First-principles data

## HoMn2Fe4Cd6 (space group Immm, #71)
PBE results
mean atomic volume: 17.7 Å³/atom